Simulation summary

BEEF-vdW gives PdTe (space group Cmcm) an average DOS within approximately ±0.2 eV of the Fermi level of 0.482 states/eV per atom, an average band velocity magnitude at E_F of 5.160 10⁵ m/s, an orientationally averaged unscreened plasma frequency of 4.355 eV and a mean ρ_0 × λ over crystal directions of 17.39 10⁻¹⁶ Ω m².